formula	symmetry	system	theory	remark	result
C	Fd-3m	interstitial F, charge +1	PBEsol (partly with r2SCAN force constants) + T-matrix	not checked against measurements; from a small supercell, whose images affect the defect strongly; rough, as an atom is too loosely held to be harmonic	phonon frequency at the scattering resonance 2.4 THz
the gas-phase abstraction SiH3N(CH3)2 + NH2 → SiH2N(CH3)2 + NH3	-	-	ωB97M-V//ωB97X-D3(BJ)	-	Eckart transmission coefficient for the highest-energy transition state at 100 °C 1.5; Eckart transmission coefficient for the highest-energy transition state at 200 °C 1.3; Eckart transmission coefficient for the highest-energy transition state at 300 °C 1.2; Eckart transmission coefficient for the highest-energy transition state at 400 °C 1.1